First-principles data

Q: What does GGA-PBE give for the (100) surface of Si2GeSn (space group Pmma) (6.0 Å film, hydrogen-capped)?
A: The VBM depth below vacuum is 4.52 eV.

Q: What does PBE+D3(BJ) give for a S substitutional on I (S_I) in HgCdBr₂I₂ (space group P-4m2) (1-in-8 replacement)?
A: The net spin magnetisation per cell is 0.993 μB and the largest local magnetic moment (spin contribution) is 0.440 μB.

Q: What does r2SCAN meta-GGA give for a freestanding sheet of TiSTe (space group P3m1) (2 monolayers) (remark: doubtful)?
A: The N(E) within ~0.2 eV of EF is 0.316 states/eV per atom.

Task: estimate the r2SCAN meta-GGA result for Pb substituting for Sn in Sr2SnS4 (space group Ama2) (1 in 4).
Answer: energy of substitution 1.24 eV